* Y3Mg3Cu2Ag (P-62m): DFT-r2SCAN ρλ along the worst axis 22.7 ×10⁻¹⁶ Ω m²
* monoclinic indium niobate (C2/m, No. 12): r2SCAN shifted to the HSE06 gap long-wavelength refractive index 1.99, clamped-ion dielectric permittivity ε(∞) 3.96, index of refraction at 589 nm 2.04, zero-frequency electronic birefringence Δn(0) 0.065, birefringence Δn at 589 nm 0.070, Abbe number V$_{d}$ 31
* tetragonal Sc$_{5}$MgPd$_{4}$ (P4/mmm, No. 123): DFT-r2SCAN ρλ along the worst axis 12.1 ×10⁻¹⁶ Ω m²
* trigonal SrFePuO$_{6}$ (P-31c, No. 163): r2SCAN+U width of the fully spin-polarized energy window below the VBM 0.33 eV, opposite-spin CBM relative to the overall CBM 0.20 eV
* monoclinic La$_{2}$PdAu$_{2}$ (C2/m, No. 12): DFT-r2SCAN C$_{46}$ -2.1 GPa
* orthorhombic CoNi$_{2}$ (Cmcm, No. 63): DFT-r2SCAN interband imaginary permittivity ε″ at 3 eV 13, interband imaginary permittivity ε″ at 5 eV 3.9
* trigonal TlAsTeO$_{6}$ (P312, No. 149): DFT-r2SCAN density of states effective mass for electrons 0.39 m0, effective DOS N$_{c}$ (T = 300 K) 6.2e+18 cm⁻³, ΔE to next CB 2.43 eV, hole effective mass 0.84 m0, DOS effective mass m*$_{DOS}$ (holes) 1.5 m0, effective density of states for holes at T = 300 K 4.5e+19 cm⁻³
* monoclinic Tl$_{2}$LaYSe$_{4}$ (P2/m, No. 10): r2SCAN+rVV10 enthalpy of formation -1.62 eV/atom
* cubic Hf$_{3}$Co$_{6}$Ga$_{2}$ (Im-3m, No. 229): DFT-r2SCAN saturation magnetisation μ_0M_s 0.46 T, DOS spin polarization at E$_{F}$ -37 %
* cubic K$_{2}$Mn$_{2}$(SO$_{4}$)$_{3}$ (P2$_{1}$3, No. 198): r2SCAN+U electric field gradient V$_{zz}$ at S -0.44 ×10²¹ V/m², S-site field-gradient asymmetry parameter 1, S quadrupolar coupling constant C$_{Q}$ (absolute value) 0.731 MHz, highest-frequency S NQR line 0.422 MHz
* monoclinic Dy$_{3}$NTe$_{3}$ (P2$_{1}$/c, No. 14): r2SCAN+rVV10 Dy–N nearest-neighbor distance 2.20 Å, Dy–Te nearest-neighbor distance 3.00 Å
* orthorhombic Ba$_{3}$Pd$_{3}$Sn (Cmcm, No. 63): DFT-r2SCAN Fermi-level density of states g(E$_{F}$) in the presence of SOC 0.61 per eV per atom